Computed values

Li3BiBr6 (space group C2/m, no. 12), ion: Br, by: vacancy, directions: 1 by a search for hops corrected in HSE06 (with a learned potential, which alone relaxed some or all structures) → activation energy for bromine migration by the vacancy mechanism along the most favourable path, calculated with HSE06 0.316 eV